First-principles data

[r2SCAN] BiMgF6 (space group R-3): field gradient Vzz (Bi) = -2.84 ×10²¹ V/m², field gradient's asymmetry (Bi) = 0.00, quadrupole coupling size (Bi) = 29.0 MHz, highest NQR line (Bi) = 4.83 MHz, field gradient Vzz (Mg) = -0.194 ×10²¹ V/m², field gradient's asymmetry (Mg) = 0.00
[r2SCAN] Li7PaSe6 (space group R3): calculated band gap = 1.97 eV
[r²SCAN+U+rVV10] triclinic PdCo2KCl8 (space group P-1): nearest neighbours (Co–Cl) = 2.20 Å, nearest neighbours (Pd–Cl) = 2.34 Å, nearest neighbours (K–Cl) = 3.43 Å
[r2SCAN] orthorhombic PtCoHf2 (space group Cmcm): net magnetic moment = 0.00 μB/atom